Calculated properties

According to rev-vdW-DF2, an ordered monolayer of the phosphonic acid C11H23O3P (R-PO(OH)2 → RPO3H* + ½ H2, R = undec-10-enyl) on bare W(110) (3.54 molecules per nm², 1 per cell) (remark: this kind of calculation missed its lab check) has a SAM thickness (uncoated surface's top atom to molecules' top atom, H atoms excluded) of 11.9 Å.

According to rev-vdW-DF2, an ordered monolayer of the phosphonic acid C6H6F9O3P (R-PO(OH)2 → RPO3H* + H*, R = 1H,1H,2H,2H-perfluorohexyl, H* on a surface anion) on bare wurtzite ZnO(10-10) (2.98 molecules per nm², 1 per cell) (remark: this kind of calculation missed its lab check) has a SAM thickness (uncoated surface's top atom to molecules' top atom, H atoms excluded) of 9.3 Å.